DFT results

Compound & Case & Functional & Remark & Result \\
\hline
H-terminated Si(001)-(2×1) with rebonded SB steps & reaction SiCl4(g) + H* → SiCl3* + HCl(g) (exchange with a surface group; the two bonds swap partners) at a surface Si atom that is rebonded to a step, 4.73 nm² supercell & HSE06-D3(BJ)//r²SCAN+rVV10 & not checked against measurements; a lower path may exist & activation barrier from the adsorbed state 1.95 eV; ETS − E(separated reactants) 1.45 eV; reverse reaction barrier relative to the adsorbed product state 1.62 eV; energetic span of the reaction path, desorption included (largest rise from any state to a later one) 1.95 eV \\
uncovered Pt(111) substrate & one impact of a neutral 4 eV Xe atom, 45° off normal, 0 K slab, initial line of flight 1.61 and 1.20 Å from two Pt atoms of the top layer, depth z positive into the slab from the outermost host atom & r²SCAN molecular dynamics & one trajectory, not a mean & slab kinetic energy at 502.8 fs 0.45 eV \\
gaseous Ir(NMe2) & name: (dimethylamido)iridium & binary-encounter-Bethe (BEB) theory on Hartree-Fock orbitals with an ωB97M-V threshold & not checked against measurements; Hartree-Fock's electronic state may differ from DFT's & maximum of the total ionization cross section σ_ion(E) for electron collisions 14.4 Å²; incident electron energy at maximum ionization cross section 72 eV \\
A-type lanthanum sesquioxide & diffusion of the C_{O}-V_{O} complex, path: the lowest for long-range travel within one plane, charge 0 & PBEsol & a rival form or path lies close; not checked against measurements & activation volume for migration (positive when the barrier increases with pressure) -3.8 Å^3; dE_m/dε for in-plane biaxial strain, (001) plane (ε > 0 in tension) 23 meV/%; lower limit over orientations of the slope of hopping barrier versus tensile strain, uniaxial loading along [100] -4 meV/%; highest change in migration barrier per unit tensile strain over all orientations, uniaxial stress along [100] 21 meV/% \\
monoclinic hafnium(IV) oxide & molybdenum at an interstitial site (Mo_{i}), charge +2, spin 1, about Ci symmetry, nucleus: O with 1 Mo at 2.08 Å and 3 Hf at 2.10 to 2.22 Å, 2.08 Å from the atom with the most spin, mean of 2 alike & PBEsol on HSE06 geometries & the ground state is unsure & ¹⁷O A_iso -0.17 MHz; anisotropic ¹⁷O hyperfine coupling constant b (A∥ = a + 2b) -3.62 MHz; CQ(¹⁷O) -1.77 MHz; net unpaired spin inside the atomic Voronoi polyhedron 0.070 electrons \\
Ir(cyclo[C(CHCH3)CHCHCHCH])(chd)* → Ir(chd)* + cyclo[C(CHCH3)CHCHCHCH]* on Ir(111) & chd: 1,3-cyclohexadiene & harmonic transition-state theory on optB88-vdW//rev-vdW-DF2 & the same calculation in rev-vdW-DF2 missed its lab check on barriers & log10(kf/s⁻¹) at 200 °C 8.8; log10(kf/s⁻¹) at 300 °C 9.8; log10(kf/s⁻¹) at 400 °C 10.5; base-10 logarithm of the per-site reverse rate constant in s⁻¹ at 300 °C and unit coverages 4.2 \\
amorphous gallium-zinc oxide (1:1 Ga:Zn) & O atom (bonded to 2 Ga and 1 Zn; 2.81 Å from the defect) at interstitial H (charge -1; as H on metal; nearest metals Zn at 1.6 Å, Ga at 2.2 Å, Ga at 2.4 Å, Ga at 2.9 Å and Ga at 3.0 Å) & r2SCAN & not checked against measurements; a learned potential made the glass; usually not the lowest form at this charge; without the cell's charged background, about 0.2 eV higher per unit of positive charge; with the core hole its sign may differ & ΔEB(O 1s, initial state) with respect to the pristine-film O average 0.10 eV; defect-induced initial-state shift in the O 1s binding energy of the same atom 0.00 eV \\
a-SiO2 (4.1 OH/nm²) & (cyclopentadienyl)trimethoxohafnium adsorbed, surface cell area 1.45 nm² & r²SCAN+rVV10 & one patch of a glass that a learned potential made; the slab has a lower form & nearest-neighbor distance from the molecule's O to surface H 1.59 angstrom; percentage elongation of the most stretched Hf-O bond of the adsorbate 3 %; net QTAIM (Bader) charge of the adsorbed species 0.10 e \\
fourth transition state in the aqueous cleavage of the Si-N bond of Si(OSiH3)(NH2)2-NHSiH3 (a cluster model of silicon oxynitride) by acid hydrolysis with H3O⁺ & 3 further explicit waters, etchant at 1 mol/L, associative path; at this point: Si-O forms & B3LYP-D4/C-PCM & - & length of the Si–N bond to the leaving group 1.732 angstrom; magnitude of the imaginary wavenumber 53 cm^-1; silicon–oxygen separation along the forming bond 2.563 angstrom; angle between the incoming and leaving groups at the reaction center 177 ° \\
gas-phase dissociation AlH2Ph → AlHPh + H & - & ωB97M-V//ωB97X-D3(BJ) & not checked against measurements & energy required to break the bond at T = 0 K 3.71 eV \\
amorphous InGaZnO4 of low density (5.24 g/cm³) & O atom (bonded to 1 In, 1 Ga and 1 Zn; 3.54 Å from the defect) at an O vacancy holding one H (charge -1; as H on metal; the missing O was bonded to 2 Ga and 1 Zn; nearest metals Ga at 2.0 Å, Ga at 2.2 Å, In at 2.6 Å, Zn at 2.6 Å and Ga at 3.3 Å) & HSE06 on r²SCAN geometries & such values missed their lab check; a learned potential made the glass; it may ionize in a larger cell; metals trap two of the electrons, and in HSE06 such forms are almost never as stable as charge +1 & C_Q (e²qQ/h) of ¹⁷O 6.51 MHz \\
bare (111) face of copper & reaction [CH2O3S]H* + RuO4 → [CH2O3S]ORuO2(OH)* at a full inhibitor layer of methanesulfonic acid (bound by MeSO3H → CH3SO3* + ½ H2; 5.4 per nm²), surface cell area 1.48 nm² & rev-vdW-DF2//r²SCAN+rVV10 & not checked against measurements; the reference layer relaxed to a lower form & ΔE_rxn (separated reactants → adsorbed products) -0.86 eV \\
an isolated pair of neutral As and Br atoms & lowest electronic state found, spin-unrestricted & scalar-relativistic r²SCAN & - & net unpaired electron count at an internuclear distance of 1.2 Å 2; net unpaired electron count at an internuclear distance of 1.3 Å 2; net unpaired electron count at an internuclear distance of 1.4 Å 2; net unpaired electron count at an internuclear distance of 1.5 Å 2; net unpaired electron count at an internuclear distance of 1.6 Å 2; net unpaired electron count at an internuclear distance of 1.8 Å 2 \\
amorphous Al2O3 with 7.2 OH per nm² & reaction O-H* + InCp → O-In* + CpH (InCp = (cyclopentadienyl)indium), 1.11 nm² cell & r²SCAN+rVV10 & not checked against measurements; one patch of a glass that a learned potential made; the slab has a lower form & ΔE_rxn (separated reactants → adsorbed products) -0.90 eV; reaction energy to the fully separated products, referenced to the separated reactants -0.35 eV; energy cost of desorbing the volatile by-product 0.55 eV \\
β-Si3N4(0001) slab with surface densities of 6.0 nm⁻² for Cl and 6.0 nm⁻² for NH & Mo(CO)6 adsorbed, 1.50 nm² supercell, gas pressure 10 Pa & transition-state theory on optB88-vdW//r²SCAN+rVV10 & not checked against measurements & log10 θ_mol,eq (fractional, non-reactive) at 250 °C -8.9 \\
(0001) face of ruthenium with 25% of its hcp hollows filled by oxygen in a 2×2 superstructure & Cl atom (bonded to Si) of intact adsorbed SiMe2Cl2, 0.99 nm⁻² coverage & r²SCAN+rVV10 & at best metastable, as a reacted form is lower & internuclear distance of the chlorine-silicon bond 2.06 angstrom; Δz above the uppermost heavy atom of the adsorbate-free surface 4.6 angstrom \\